DFT results

According to PBEsol, S substituting for N in Lu2C3N6 in R32 (1 in 24) has an energy of substitution of 2.49 eV.

According to PBEsol, Nb incorporated on the Mo sublattice (site 2 of 3) in WMo$_3$S$_7$Te in Pm, monoclinic (1 of 12 replaced) (remark: doubtful: it includes the strain energy of another functional's geometry) has an energy of substitution of -0.46 eV.